[harmonic transition-state theory on RPBE//rev-vdW-DF2] dissociation of adsorbed Al(CH₃)₂ClF into Al(CH₃)₂Cl* and F* on Al-terminated ZrAl₃(110) (D0₂₃ structure): log10 of the forward rate constant in s⁻¹ at 200 °C = 1.2, log10 of the forward rate constant in s⁻¹ at 300 °C = 3.3, log10 of the forward rate constant in s⁻¹ at 400 °C = 4.7, log10(k_rev/s⁻¹) at 300 °C, per site at unit coverages = 6.8
[harmonic transition-state theory on RPBE//rev-vdW-DF2] HCOOH(ads) → COOH(ads) + H(ads) on Mo(110) at a (CH₃)₃CN precoverage of 2.9 nm⁻², surface cell area 1.75 nm² (remark: the reactant is unbound in this method, so this means little): log10 of the forward rate constant in s⁻¹ at 200 °C = 13.0, log10 of the forward rate constant in s⁻¹ at 300 °C = 13.1, log10 of the forward rate constant in s⁻¹ at 400 °C = 13.1
[harmonic transition-state theory on optB88-vdW//rev-vdW-DF2] Al(CH₃)ClI* → AlClI* + CH₃* on the Al/Cu-terminated η2-CuAl(001) surface, indexed with b < c < a (remark: the same calculation in rev-vdW-DF2 missed its lab check on barriers; no saddle was found on the path): log10 of the forward rate constant in s⁻¹ at 200 °C = 7.7, log10 of the forward rate constant in s⁻¹ at 300 °C = 8.8, log10 of the forward rate constant in s⁻¹ at 400 °C = 9.6, log10(k_rev/s⁻¹) at 300 °C, per site at unit coverages = 10.3, reactive sticking coefficient at 300 °C (log10) = 0.0
[harmonic transition-state theory on optB88-vdW//rev-vdW-DF2] cleavage of oxygen from surface-bound CH₃C(CH)O, with CH₃CCH and O both staying adsorbed, on NiAl(100) terminated by aluminum (remark: the same calculation in rev-vdW-DF2 missed its lab check on barriers; the surface itself rearranges): log10 of the forward rate constant in s⁻¹ at 200 °C = 8.1, log10 of the forward rate constant in s⁻¹ at 300 °C = 8.8, log10 of the forward rate constant in s⁻¹ at 400 °C = 9.3, log10(k_rev/s⁻¹) at 300 °C, per site at unit coverages = 0.4
[harmonic transition-state theory on RPBE//rev-vdW-DF2] CO(ads) → C(ads) + O(ads) on Ru(0001) covered with 11.8 F atoms nm⁻², surface cell area 1.02 nm² (remark: the barrier may be far too high, as the path may not begin at the reactant's lowest pose): log10 of the forward rate constant in s⁻¹ at 200 °C = -30.7, log10 of the forward rate constant in s⁻¹ at 300 °C = -23.3, log10 of the forward rate constant in s⁻¹ at 400 °C = -18.1, log10(k_rev/s⁻¹) at 300 °C, per site at unit coverages = -1.2, log10 of the reactive sticking coefficient at 300 °C, neglecting site blocking by the layer = -32.1
[harmonic transition-state theory on optB88-vdW//rev-vdW-DF2] elementary step Rh(acac)(CO)₂* → Rh(CH₃C(O)CHC(CH₂)O)(CO)₂* + H* on C₂H₅-precovered Rh(111) (5.1 C₂H₅/nm²), 1.57 nm² cell, acac: acetylacetonate (remark: the same calculation in rev-vdW-DF2 missed its lab check on clean surfaces' barriers; the barrier may be too high, as the path starts above the reactants' lowest state; may be too fast, as any rise to the separated fragments isn't counted): log10 of the forward rate constant in s⁻¹ at 200 °C = -12.3, log10 of the forward rate constant in s⁻¹ at 300 °C = -8.0, log10 of the forward rate constant in s⁻¹ at 400 °C = -5.0, log10 of the reactive sticking coefficient at 300 °C, neglecting site blocking by the layer = -13.5
[harmonic transition-state theory on rev-vdW-DF2] reaction Ir(EtCp)(chd)* + O* → Ir(cyclo[C(CH2CH2)CHCHCHCH])(chd)* + OH* on Ir(100), chd: 1,3-cyclohexadiene (remark: this method missed its lab check on barriers; an adsorbed state has a lower form, perhaps behind a barrier): log₁₀(k1/s⁻¹), forward step, per site with θ = 1 for each adsorbed reactant, T = 200 °C = 2.3, log₁₀(k1/s⁻¹), forward step, per site with θ = 1 for each adsorbed reactant, T = 300 °C = 4.0, log₁₀(k1/s⁻¹), forward step, per site with θ = 1 for each adsorbed reactant, T = 400 °C = 5.3
[harmonic transition-state theory on rev-vdW-DF2] SiH₃CH₃* ⟶ CH₃* + SiH₃* on Co/Si-terminated CoSi(100) with a CH₂CHCH₂ areal density of 3.4 per nm², surface cell area 1.17 nm² (remark: this method missed its lab check on clean surfaces' barriers; the layer rearranges into a higher form than its reference, and a lower one may exist): log10 of the forward rate constant in s⁻¹ at 200 °C = 0.5, log10 of the forward rate constant in s⁻¹ at 300 °C = 2.5, log10 of the forward rate constant in s⁻¹ at 400 °C = 3.9, log10(k_rev/s⁻¹) at 300 °C, per site at unit coverages = 5.5, log10 of the reactive sticking coefficient at 300 °C, neglecting site blocking by the layer = -8.4
[harmonic transition-state theory on RPBE//rev-vdW-DF2] Ti(CH₂)Cl₃* → TiCl₃* + CH₂* on the Si/Ti-terminated C54-TiSi₂(131) surface, indexed with a < b < c: log10 of the forward rate constant in s⁻¹ at 200 °C = 9.6, log10 of the forward rate constant in s⁻¹ at 300 °C = 10.1, log10 of the forward rate constant in s⁻¹ at 400 °C = 10.5, log10(k_rev/s⁻¹) at 300 °C, per site at unit coverages = 1.9
[harmonic transition-state theory on r²SCAN+rVV10//rev-vdW-DF2] SiHCl₃* → SiHCl₂* + Cl* step on a NiSi(111) slab with Ni/Si termination and 1.3 iPr-amd per nm² already adsorbed, 1.54 nm² cell, iPr-amd: N,N'-diisopropylacetamidinate (remark: the same calculation in rev-vdW-DF2 missed its lab check on clean surfaces' barriers; a lower path, on which other bonds change too, may exist): log10 of the forward rate constant in s⁻¹ at 200 °C = -1.1, log10 of the forward rate constant in s⁻¹ at 300 °C = 1.3, log10 of the forward rate constant in s⁻¹ at 400 °C = 3.0, log10(k_rev/s⁻¹) at 300 °C, per site at unit coverages = -11.4, log10 of the reactive sticking coefficient at 300 °C, neglecting site blocking by the layer = -10.6
[harmonic transition-state theory on RPBE//rev-vdW-DF2] the reaction CH3CH(CH3)NC(CH3)NC(CH3)CH3* → CH3CH(CH3)NC(CH3)N* + CH3CCH3* on Al/Cu-terminated θ-CuAl2(101): log10 of the forward rate constant in s⁻¹ at 200 °C = 5.2, log10 of the forward rate constant in s⁻¹ at 300 °C = 6.8, log10 of the forward rate constant in s⁻¹ at 400 °C = 7.8, log10(k_rev/s⁻¹) at 300 °C, per site at unit coverages = 1.7, reactive sticking coefficient at 300 °C (log10) = -10.6